DFT results

We ran HSE06 on InAl₃Sb₂As₂ (space group R3m) ((0001) in-plane biaxial strain of -2.25%, no out-of-plane cell relaxation) and found that its ⟨d_NN⟩ is 2.529 angstrom, its minimum first-shell coordination distance d_min of Al is 2.446 angstrom and its longest Al bond length in the first coordination shell is 2.643 angstrom.

When Ti₆IrBi (space group Pm3̄) is calculated with PBEsol, the volume is 16.5 Å^3/atom.